Calculated properties

[GGA-PBEsol] Ca3SSe2 (Immm): incompressibility = 55 GPa